triclinic C12H22Br2MgN10O6 (#2) by r²SCAN+rVV10 -> average electron effective mass 12.00 m_e
monoclinic F6 K1 Pu1 Tl2 (#12) by r²SCAN shifted to the HSE06 gap -> calculated blueshift of the absorption onset from the bandgap 0.92 eV, photon energy hν at the 10 per micron onset of direct absorption 6.78 eV, 589 nm absorption coefficient due to k-conserving transitions 0.00 per μm, limiting efficiency of a 0.5-micrometre-thick solar cell based on the direct absorption spectrum 7.4 %
tetragonal Ca2 Ge3 Mn1 Rh4 (#115) by r2SCAN -> Drude plasma frequency 2.74 eV, v_F,rms 3.77 ×10⁵ m/s, ρ·λ 26.8 ×10⁻¹⁶ Ω m², smallest principal plasma frequency 2.70 eV, plasma frequency along the direction where it is highest 2.82 eV, electrical resistivity times electron mean free path (ρ·λ) for transport along the best axis 25.5 ×10⁻¹⁶ Ω m²
tetragonal Cu6 Nb1 S8 Ta1 (#115) by r2SCAN -> G 27.2 GPa, elastic modulus 67.3 GPa, Poisson's ratio 0.24, density 4.58 g/cm^3, bulk modulus 42.7 GPa, A_U 0.68
Y2MnInC (P4/mmm) by r2SCAN -> elastic modulus c11 190 GPa, elastic modulus c12 15.8 GPa, elastic modulus c13 53.2 GPa, elastic modulus c33 166 GPa, elastic modulus c44 73.0 GPa, elastic modulus c66 36.3 GPa
Y4Fe2InGe4 (C2/m) by r2SCAN -> elastic modulus c44 80.5 GPa, elastic modulus c55 47.1 GPa, elastic modulus c66 67.1 GPa, elastic modulus c15 -15.1 GPa, elastic modulus c25 6.7 GPa, elastic modulus c35 6.4 GPa
cubic Al2 N1 Sc6 (#225) by r2SCAN (remark: metallic, and in good metals electrons carry most of the heat) -> ratio of bulk to shear moduli (K/G) 1.52, longitudinal sound velocity v_L 6.95 km/s, speed of sound (transverse waves) 4.11 km/s, Debye velocity 4.56 km/s, θ_Debye 505 K, κ_L,min 1.2 W/(m K)
monoclinic F5 Ge1 In1 (#12) by r²SCAN+rVV10 -> V/N 15.1 Å³ per atom